Calculated properties

According to r2SCAN, from the optical spectrum, BaCuIn6 (space group P4/mmm) has a plasma energy of the free electrons of 4.56 eV.
According to DFT (r2SCAN), marcasite-type iron diphosphide (space group Pnnm, orthorhombic) has a volume of 12.6 Å³ per atom.
At the rev-vdW-DF2 level, CaBi2Cl2 (space group R-3m) shows a net magnetic moment of 0.00 μB per atom.
According to DFT (PBEsol), Al2Li (space group P4/nmm, tetragonal) has a formation energy of 0.01 eV per atom.
At the r2SCAN, of the electrons alone, at long wavelengths level, MoNa3O4Cl (space group P-43m, cubic) shows a refractive index of 1.603 and a birefringence of 0.000.
According to HSE06+D3, indium oxide chloride (InOCl) (space group Pmmn, orthorhombic) has a calculated band gap of 4.08 eV.
According to r2SCAN, of the electrons alone, at long wavelengths, NaCdF3 (space group Cmcm) has a refractive index of 1.498 and a birefringence of 0.044.
According to a learned potential, on a structure that the potential relaxed and DFT didn't, BiSrLi (space group P63/mmc, hexagonal) has a volume by a learned potential, on a structure that it relaxed and DFT didn't of 28.56 Å³ per atom, a formation energy by a learned potential, on a structure that it relaxed and DFT didn't of -0.956 eV per atom and an energy above rivals by a learned potential, on a structure that it relaxed and DFT didn't of 12 meV per atom.
According to PBEsol with the coupling to phonons, Bi2Yb (space group Cmcm, orthorhombic) has a Sommerfeld coefficient γ of 5.33 mJ/(mol K²).
At the Boltzmann equation in PET-OMat (on a structure that the potential relaxed and DFT didn't) level, Th2CeO4Se2 (space group I4mm, tetragonal) (temperature: 300) shows a free path beyond which half of the heat is carried at 300 K by the Boltzmann equation in a learned potential of 20.8 nm.
At the DFT (r2SCAN) level, Ba5Ac2Nb16O40 (space group P2/m) (no spin) shows a density of 6.25 g/cm³, a cohesive energy of 6.72 eV/atom and a states at Fermi level of 0.147 per eV per atom.
At the r2SCAN+rVV10, averaged at 300 K level, CuTe2I (space group P21/c) shows a mean hole mass of 2.90 mₑ.